Calculated properties

r²SCAN predicts that tetragonal Co1 Ga5 Zr1 [P4/mmm, tetragonal] has a lightness in the CIE L*a*b* color space of 74, an a* (CIELAB colour) of 3, a colour coordinate b* of -5 and a chroma (C*ab) of 6.

r²SCAN predicts that tetragonal Au1 In1 Y2 [P4/mmm, tetragonal] has a lightness in the CIE L*a*b* color space of 77, an a* (CIELAB colour) of 0.00, a colour coordinate b* of 2 and a chroma (C*ab) of 2.

r²SCAN gives orthorhombic Au1 Mg1 Pd1 Zn1 [Pmmm, orthorhombic] a lightness in the CIE L*a*b* color space of 85, an a* (CIELAB colour) of -2, a colour coordinate b* of 9 and a chroma (C*ab) of 9.

r²SCAN predicts that tetragonal Ga7 Sn1 [I4/mmm, tetragonal] has a lightness in the CIE L*a*b* color space of 96, an a* (CIELAB colour) of 0.00, a colour coordinate b* of 0.00 and a chroma (C*ab) of 0.00.

r²SCAN predicts that Ba2Pd4InGe [P-3m1] has a lightness in the CIE L*a*b* color space of 73, an a* (CIELAB colour) of 1, a colour coordinate b* of 1 and a chroma (C*ab) of 1.

r²SCAN gives cubic Fe4 Hf1 In1 [F-43m, cubic] a lightness in the CIE L*a*b* color space of 79, an a* (CIELAB colour) of 2, a colour coordinate b* of 7 and a chroma (C*ab) of 7.

r²SCAN predicts that orthorhombic Ni1 Y6 Zn5 [Cmmm, orthorhombic] has a lightness in the CIE L*a*b* color space of 74, an a* (CIELAB colour) of -1, a colour coordinate b* of 1 and a chroma (C*ab) of 2.

r²SCAN gives tetragonal Ca1 N1 Pd1 [P42/mmc, tetragonal] a lightness in the CIE L*a*b* color space of 64, an a* (CIELAB colour) of 7, a colour coordinate b* of 5 and a chroma (C*ab) of 9.

r2SCAN+rVV10 predicts that rhombohedral Ca2 Ni1 Si1 [R3m, rhombohedral] has a lightness in the CIE L*a*b* color space of 76, an a* (CIELAB colour) of 7, a colour coordinate b* of 1 and a chroma (C*ab) of 7.

r2SCAN+rVV10 predicts that orthorhombic Ga1 Sr3 Zn1 [Cmcm, orthorhombic] has a lightness in the CIE L*a*b* color space of 82, an a* (CIELAB colour) of 5, a colour coordinate b* of 3 and a chroma (C*ab) of 6.

r²SCAN gives hexagonal Ge1 La1 Li1 [P-62m, hexagonal] a lightness in the CIE L*a*b* color space of 77, an a* (CIELAB colour) of 0.00, a colour coordinate b* of -1 and a chroma (C*ab) of 1.

r²SCAN gives orthorhombic Ag1 Al6 Ga3 [Cmc21, orthorhombic] a lightness in the CIE L*a*b* color space of 94, an a* (CIELAB colour) of 0.00, a colour coordinate b* of 0.00 and a chroma (C*ab) of 0.00.